First-principles data

[r2SCAN+U] Li5MnCl8 (Cmmm): ΔE_f = -1.83 eV/atom
[r2SCAN+rVV10] SrGa2Se2S2 (Cccm, orthorhombic): bandgap pressure coefficient α_P = -10.6 meV/GPa, calculated volume deformation potential of the band gap a_V = 0.40 eV, calculated rate of change of the minimum vertical gap with the natural logarithm of volume = -0.11 eV, K = 37.9 GPa
[r²SCAN] Cu3CoS4 (P-43m, cubic): copper electric field gradient (V_zz) = -1.91 ×10²¹ V/m², asymmetry parameter of the electric field gradient at Cu = 0.00, Cu quadrupolar coupling constant C_Q (absolute value) = 10.1 MHz, maximum copper nuclear quadrupole resonance (NQR) frequency = 5.07 MHz, cobalt electric field gradient (V_zz) = 0.11 ×10²¹ V/m², asymmetry parameter of the electric field gradient at Co = 0.00
[r²SCAN] PdPtB (Pmn21): atomic volume = 12.9 Å3/atom
[r²SCAN] Mg5In6Al (Immm, orthorhombic): ΔE_f = -0.08 eV/atom
[HSE] C6H24Br2N4O2 (P21/c): calculated VBM–CBM gap = 6.03 eV
[HSE] Na4USe5 (I4/m, tetragonal): calculated smallest valence-to-conduction band separation at the same k-point = 1.63 eV, calculated band gap with SOC = 1.20 eV, calculated spin-orbit-corrected direct band-gap energy = 1.23 eV
[r²SCAN] La2Pt3CuGe4 (P-4m2): σ_abs/V for a small spherical nanoparticle in water at λ = 400–700 nm = 20 μm²/μm³, σ_abs/V for a small spherical nanoparticle in water at λ = 700–1350 nm = 7.2 μm²/μm³
[r²SCAN] ScCuGe2 (Cmcm, orthorhombic): atomic volume = 17.0 Å3/atom
[r²SCAN] Ba2SrCa (Cmmm): Fermi-level density of states = 0.86 per eV per atom
[r²SCAN] LiPbBrF2 (Cmcm, orthorhombic): ΔE_hull = 57 meV/atom, atomisation energy per atom = 3.82 eV/atom, volumetric mass density = 5.80 g/cm³, E_form (SOC) = -2.256 eV/atom
[r²SCAN] Er2Cu2In (P4/mbm, tetragonal): R at λ = 450 nm = 48 %, R at λ = 550 nm = 48 %, R at λ = 633 nm = 57 %, R at λ = 650 nm = 58 %